Computed values

Calculations on interstitial zirconium in Si (elemental silicon) (charge 0, spin 1, about C3v symmetry, nucleus: Si with 4 Si at 2.33 to 2.35 Å, 4.54 Å from the atom with the most spin, mean of 6 alike) with HSE06 (remark: the ground state is unsure; not fully relaxed; the isotropic part lacks core polarization) yield a Si-29 contact hyperfine constant of -9.01 MHz and a ²⁹Si dipolar hyperfine coupling T (A∥ = a<sub>iso</sub> + 2T) of -0.14 MHz.